Computed values

With revPBE+D3(BJ), we obtain for TlGa3Ge4Te4 in Cm (remark: doubtful: it includes the strain energy of another functional's geometry) an energy of formation of -0.12 eV per atom.
With DFT-PBEsol, we obtain for the (110) surface of Pb4SnSe5 in I4/mmm (12.1 Å film) a theoretical band gap of 0.63 eV.
Calculations on substitutional Fe on the Mo site in a sheet of MoSe₂ (dopant: Fe, 25%) with hybrid DFT (HSE06) (remark: doubtful: the k-points may have missed a band edge, or a crossing of bands) yield a theoretical widest gap near the Fermi level of 0.336 eV and a theoretical gap between filled and empty levels of 0.336 eV.
Calculations on Al₄N₃F₃ in C2 with PBE+D3(BJ) yield a hole mass (harmonic mean over directions) of 1.880 m_e.